First-principles data

Formula  Case  Method  Remark  Result
Ge in place of one Si atom 0.6 Å below the Si-terminated hexagonal MoSi2(10-11) surface  -  r²SCAN+rVV10 on rescaled rev-vdW-DF2 geometries  the same calculation in rev-vdW-DF2 missed its lab check on pure metals  substitution energy (Ge taken from solid Ge, Si returned to solid Si) -0.03 eV; segregation energy (from the like site 4.5 Å deep, negative if this site is favored) -0.69 eV
single As_Al defect 2.8 Å beneath the Al-terminated RuAl(100) surface  -  r²SCAN+rVV10 on rescaled rev-vdW-DF2 geometries  the same calculation in rev-vdW-DF2 missed its lab check on pure metals  substitution energy (As taken from gaseous AsH3 minus 3/2 H2, Al returned to solid Al) 0.28 eV; segregation energy (from the like site 5.8 Å deep, negative if this site is favored) 0.34 eV
substitutional platinum impurity on a host site 0.7 Å below the stepped (211) face of rhodium  -  rev-vdW-DF2  this method missed its lab check on pure metals  substitution energy (Pt taken from solid Pt, Rh returned to solid Rh) -0.34 eV; segregation energy (from the like site 4.5 Å deep, negative if this site is favored) -0.29 eV
Ru(10-10) with one Ru atom 4.6 Å below the surface replaced by In  -  BEEF-vdW on rescaled rev-vdW-DF2 geometries  the same calculation in rev-vdW-DF2 missed its lab check on pure metals  substitution energy (In taken from gaseous InH3 minus 3/2 H2, Ru returned to solid Ru) -0.94 eV
Mo(100) with one Mo atom 4.6 Å below the surface replaced by P  -  r²SCAN+rVV10 on rescaled rev-vdW-DF2 geometries  the same calculation in rev-vdW-DF2 missed its lab check on pure metals  substitution energy (P taken from gaseous PH3 minus 3/2 H2, Mo returned to solid Mo) 0.34 eV
S in place of one Si atom in the top plane of the Co/Si-terminated CoSi(100) surface  S relaxes off the site  BEEF-vdW on rescaled rev-vdW-DF2 geometries  the same calculation in rev-vdW-DF2 missed its lab check on pure metals; the clean slab may be magnetic  substitution energy (S taken from gaseous H2S minus H2, Si returned to solid Si) -0.02 eV
Ge in place of one Cu atom 1.2 Å below the Cu(110) surface  -  r²SCAN+rVV10 on rescaled rev-vdW-DF2 geometries  the same calculation in rev-vdW-DF2 missed its lab check on pure metals  substitution energy (Ge taken from solid Ge, Cu returned to solid Cu) -0.25 eV; segregation energy (from the like site 3.7 Å deep, negative if this site is favored) -0.28 eV
Br_Ni defect 4.2 Å beneath the Al/Ni-terminated (110) surface of NiAl  -  r²SCAN+rVV10 on rescaled rev-vdW-DF2 geometries  the same calculation in rev-vdW-DF2 missed its lab check on pure metals  substitution energy (Br taken from gaseous HBr minus ½ H2, Ni returned to ferromagnetic solid Ni) 5.47 eV
boron replacing one host atom in the outermost plane of the iridium (111) surface  B relaxes off the site  r²SCAN+rVV10 on rescaled rev-vdW-DF2 geometries  the same calculation in rev-vdW-DF2 missed its lab check on pure metals  substitution energy (B taken from gaseous BH3 minus 3/2 H2, Ir returned to solid Ir) 0.03 eV; segregation energy (from the like site 4.4 Å deep, negative if this site is favored) -0.68 eV
Ru_Co defect 4.1 Å beneath the Al/Co-terminated (110) surface of CoAl  -  r²SCAN+rVV10 on rescaled rev-vdW-DF2 geometries  the same calculation in rev-vdW-DF2 missed its lab check on pure metals; the slab may have a lower magnetic state  substitution energy (Ru taken from solid Ru, Co returned to ferromagnetic solid Co) -0.33 eV
Mo in place of one Si atom in the top plane of the Si-terminated C49-TiSi2(021) surface  axes a < c < b  r²SCAN+rVV10 on rescaled rev-vdW-DF2 geometries  the same calculation in rev-vdW-DF2 missed its lab check on pure metals; the real surface would probably be partly covered by its own adatoms; metastable, as the impurity lies lower away from the site  substitution energy (Mo taken from solid Mo, Si returned to solid Si) 2.04 eV; segregation energy (from the like site 5.4 Å deep, negative if this site is favored) 0.55 eV
Ni in place of one Al atom 1.1 Å below the Al-terminated Al3Ti(110) surface  -  BEEF-vdW on rescaled rev-vdW-DF2 geometries  the same calculation in rev-vdW-DF2 missed its lab check on pure metals  substitution energy (Ni taken from ferromagnetic solid Ni, Al returned to solid Al) 0.57 eV; segregation energy (from the like site 4.0 Å deep, negative if this site is favored) -0.38 eV
P_Si defect in the topmost plane of the Si-terminated (111) surface of CoSi2  -  RPBE on rescaled rev-vdW-DF2 geometries  the same calculation in rev-vdW-DF2 missed its lab check on pure metals; the thin clean slab is slightly more stable with its upper planes slid  substitution energy (P taken from gaseous PH3 minus 3/2 H2, Si returned to solid Si) -0.53 eV; segregation energy (from the like site 6.1 Å deep, negative if this site is favored) -0.79 eV
one tin atom substituting for nickel in the uppermost plane of the nickel-terminated (100) face of delta-Ni2Si  axes b < a < c  RPBE on rescaled rev-vdW-DF2 geometries  the same calculation in rev-vdW-DF2 missed its lab check on pure metals; the clean slab may be magnetic  substitution energy (Sn taken from solid α-Sn, Ni returned to ferromagnetic solid Ni) -0.42 eV
Cl in place of one N atom in the top plane of the TiN(100) surface  Cl relaxes off the site  BEEF-vdW on rescaled rev-vdW-DF2 geometries  the same calculation in rev-vdW-DF2 missed its lab check on pure metals; run without spin, though it may be magnetic  substitution energy (Cl taken from gaseous HCl minus ½ H2, N returned to gaseous NH3 minus 3/2 H2) -0.29 eV; segregation energy (from the like site 4.3 Å deep, negative if this site is favored) -4.65 eV
amorphous W39Si23N38 with one W atom replaced by Al  mean over sites  RPBE on r²SCAN geometries  not checked against measurements; a learned potential made the glass  substitution energy (against bulk Al and bulk W) -0.42 eV
single Ag-for-Ir substitution 0.8 Å under the terminating Si plane of IrSi(011)  axes b < a < c  RPBE on rescaled rev-vdW-DF2 geometries  the same calculation in rev-vdW-DF2 missed its lab check on pure metals  substitution energy (Ag taken from solid Ag, Ir returned to solid Ir) 0.95 eV; segregation energy (from the like site 3.5 Å deep, negative if this site is favored) -0.49 eV
phosphorus substituting for a single rhodium atom 0.8 Å beneath the silicon-terminated (011) surface of RhSi in the MnP structure  axes b < a < c, P relaxes off the site  r²SCAN+rVV10 on rescaled rev-vdW-DF2 geometries  the same calculation in rev-vdW-DF2 missed its lab check on pure metals; metastable, as the impurity lies lower away from the site  substitution energy (P taken from gaseous PH3 minus 3/2 H2, Rh returned to solid Rh) 1.74 eV
single Pt_Si defect 3.0 Å beneath the Si-terminated NiSi2(111) surface  -  rev-vdW-DF2  this method missed its lab check on pure metals  substitution energy (Pt taken from solid Pt, Si returned to solid Si) -0.42 eV; segregation energy (from the like site 4.6 Å deep, negative if this site is favored) 0.23 eV
Ag substituting for one Al atom at a depth of 5.5 Å in Al-terminated γ-TiAl(110)  indices of the four-atom cell  rev-vdW-DF2  this method missed its lab check on pure metals  substitution energy (Ag taken from solid Ag, Al returned to solid Al) 0.87 eV
Pt_Al defect in the first atomic plane of the Al-terminated (001) facet of θ-CuAl2  Pt relaxes off the site  rev-vdW-DF2  this method missed its lab check on pure metals  substitution energy (Pt taken from solid Pt, Al returned to solid Al) -1.04 eV; segregation energy (from the like site 4.7 Å deep, negative if this site is favored) -0.03 eV
Sb_Sc defect 0.2 Å beneath the Al/Sc-terminated (111) surface of Al3Sc  Sb relaxes off the site  BEEF-vdW on rescaled rev-vdW-DF2 geometries  the same calculation in rev-vdW-DF2 missed its lab check on pure metals  substitution energy (Sb taken from gaseous SbH3 minus 3/2 H2, Sc returned to solid Sc) 0.14 eV; segregation energy (from the like site 4.9 Å deep, negative if this site is favored) -2.33 eV
I_Al defect in the topmost plane of the Al-terminated (110) surface of Al3Ta  I relaxes off the site  r²SCAN+rVV10 on rescaled rev-vdW-DF2 geometries  the same calculation in rev-vdW-DF2 missed its lab check on pure metals  substitution energy (I taken from gaseous HI minus ½ H2, Al returned to solid Al) -0.31 eV; segregation energy (from the like site 5.3 Å deep, negative if this site is favored) -4.76 eV
single W-for-Ni substitution 0.1 Å under the mixed Ni–Si termination of NiSi(010)  axes b < a < c  rev-vdW-DF2  this method missed its lab check on pure metals  substitution energy (W taken from solid W, Ni returned to ferromagnetic solid Ni) 2.11 eV; segregation energy (from the like site 5.0 Å deep, negative if this site is favored) -0.08 eV
W(100) with one W atom 3.1 Å below the surface replaced by Zn  -  RPBE on rescaled rev-vdW-DF2 geometries  the same calculation in rev-vdW-DF2 missed its lab check on pure metals  substitution energy (Zn taken from solid Zn, W returned to solid W) 1.14 eV; segregation energy (from the like site 4.6 Å deep, negative if this site is favored) -0.31 eV
Pt(111) with one Pt atom 2.3 Å below the surface replaced by N  N relaxes off the site  RPBE on rescaled rev-vdW-DF2 geometries  the same calculation in rev-vdW-DF2 missed its lab check on pure metals; metastable, as the impurity lies over 1 eV lower away from the site  substitution energy (N taken from gaseous NH3 minus 3/2 H2, Pt returned to solid Pt) 3.29 eV; segregation energy (from the like site 4.6 Å deep, negative if this site is favored) -0.14 eV
Mg in place of one Co atom in the top plane of the ferromagnetic Co(0001) surface  Mg relaxes off the site  r²SCAN+rVV10 on rescaled rev-vdW-DF2 geometries  the same calculation in rev-vdW-DF2 missed its lab check on pure metals  substitution energy (Mg taken from solid Mg, Co returned to ferromagnetic solid Co) -0.33 eV; segregation energy (from the like site 4.0 Å deep, negative if this site is favored) -1.40 eV